DFT results

We ran rVV10 on a (110) film of Mg3La4Sc (about 11 Å thick, with Y for the outermost La) and found that its work function is 3.45 eV. When Ni<sub>4</sub>Co<sub>2</sub>AuIn<sub>3</sub> in Pm, No. 6 is calculated with DFT-PBEsol, the formation energy is 0.13 eV/atom. When a (101)-oriented surface of Co<sub>2</sub>Fe in I4/mcm, No. 140 (5.1 Å film) is calculated with TASK, the work function is 3.87 eV. We ran DFT-PBEsol on a Ti atom occupying a Ta lattice site (next to 12 Pd) in Ta<sub>3</sub>Pd<sub>7</sub>Au<sub>2</sub> in I4/mmm, No. 139 (1 in 6) and found that its density of states within about 0.4 eV of the Fermi level is 0.461 states/eV per atom. When CaAu2Al in Pnma is calculated with DFT-HSE06, the density of states within about 0.4 eV of the Fermi level is 0.274 states/eV per atom. When Mo<sub>3</sub>Zn in Pm-3n, No. 223 is calculated with r2SCAN+SOC, the density of states within about 0.4 eV of the Fermi level is 0.661 states/eV per atom. When a Si atom occupying an As lattice site (site 2 of 3) in Ga<sub>2</sub>AlAs<sub>3</sub> in C2, No. 5 (1 in 24) is calculated with DFT-PBEsol (remark: doubtful), the substitution energy is 1.42 eV. We ran DFT-HSE06 on the (110) surface of RbNbS3 in Cmc21 (12.2 Å film) and found that its computed smallest direct gap is 0.968 eV. When a (10-10)-oriented surface of Ti<sub>2</sub>NbRu<sub>6</sub>Al<sub>3</sub> in P-3m1, No. 164 (3.7 Å film) is calculated with PET-MAD-S 1.6 (machine-learned potential), the surface energy is 3.00 J/m2. We ran DFT-r2SCAN on a (10-10)-oriented surface of polonium in R-3m, No. 166 (5.5 Å film) and found that its ionization energy is 4.09 eV. When a (11-20)-oriented surface of Mg<sub>2</sub>RuSn in P6<sub>3</sub>/mmc, No. 194 (9.1 Å film) is calculated with DFT-PBEsol, the surface energy is 1.17 J/m2. We ran DFT-r2SCAN on Ga substituting for B in Ti2TaB6 in P6/mmm (1 in 18) and found that its substitution energy is 3.88 eV. We ran DFT-r2SCAN on a (101)-oriented surface of TaNb<sub>4</sub>Ga<sub>3</sub> in I4/mcm, No. 140 (6.8 Å film) and found that its work function is 3.88 eV. We ran r2SCAN+SOC on Pt6Ge3Si in Amm2 and found that its density of states within about 0.2 eV of the Fermi level is 0.397 states/eV per atom. When a substitutional Sc dopant in hcp yttrium in P6<sub>3</sub>/mmc, No. 194 (1 in 36) is calculated with DFT-HSE06, the density of states within about 0.4 eV of the Fermi level is 1.420 states/eV per atom. We ran DFT-PBEsol on a Ga atom occupying a B lattice site in Pd<sub>13</sub>B<sub>2</sub> in P-1, No. 2 (1 in 4) and found that its density of states within about 0.4 eV of the Fermi level is 1.062 states/eV per atom.